Simulation summary

Compound, Space group, Functional, B_0 [GPa]
tetragonal CrAg3, I4/mmm, PET-OMat-S (machine-learned potential), 77
orthorhombic VPd2Cu, Fmmm, MACE-MPA-0 (machine-learned potential), 162